crystal; symmetry; system; theory; average nearest-neighbor distance ⟨dNN⟩ [Å]; separation of the film's two opposite outermost atomic planes [Å]; minimum atomic pair distance r_min [Å]
SrZnBiSb; I4/mmm; (100) surface, 6.7 Å film; r2SCAN meta-GGA; 2.968; 4.938; 2.621